Task: estimate the HSE06 on r2SCAN geometries result for a Ga atom (neighbours O at 1.89 and 1.92 Å; H at 1.58 Å; nearest metal Ga at 3.03 Å; 1.2 Å from the defect) with the most spin in its sphere at an O vacancy holding one H (charge 0; as H on metal; the missing O was bonded to 2 Ga; nearest metals Ga at 1.2 Å, Ga at 2.2 Å, Ga at 3.2 Å, Ga at 3.5 Å and Ga at 3.5 Å) in amorphous Ga2O3 (remark: a learned potential made the glass; this form is never the stable one in HSE06).
Answer: l = 0 component of the spin population in the atom's PAW augmentation sphere 0.080 electrons, p component of the local spin magnetization in the PAW sphere 0.157 electrons and local d spin magnetization in the PAW sphere 0.007 electrons

Task: estimate the PBE0-D3(BJ)//ωB97X-D3(BJ) result for the gas-phase dissociative ionization e⁻ + Hf(EtCp)(NMe2)3 → Hf(EtCp)(NMe2)2⁺ (rearranged) + NMe2 + 2 e⁻ (remark: not checked against measurements).
Answer: thermochemical onset at 0 K 8.59 eV

Q: What does DD-PBE0 on HSE06 geometries give for F on O's site next to N on O's site in monoclinic HfO2 (P21/c) (charge -1, spin 1/2, on the O site with 4 Hf at a mean 2.20 Å and the O site with 3 Hf at a mean 2.08 Å, about C1 symmetry, nucleus: Hf with 7 O at 2.05 to 2.23 Å, 3.38 Å from the atom with the most spin)?
A: The atomic spin population (Voronoi partitioning) is 0.029 electrons.

Q: What does r2SCAN give for the Σ19 (331)[1-10] symmetric tilt grain boundary in diamond-cubic Ge (remark: not checked against measurements; may not be converged)?
A: The separation work is 2.27 J/m².